DFT results

We ran r²SCAN on ZnLiGe (space group P63/mmc) and found that its E_f is -0.2 eV atom⁻¹.
We ran HSE06 on Rh5Ta (space group Cmmm) and found that its E_f is -0.5 eV atom⁻¹.
We ran r²SCAN on Al2Co3 (space group R-3m) (remark: doubtful: it includes the strain energy of another functional's geometry) and found that its E_f is -0.2 eV atom⁻¹.
We ran LDA on In2Y6CN (space group P4/mmm) (remark: doubtful: it includes the strain energy of another functional's geometry) and found that its E_f is -0.9 eV atom⁻¹.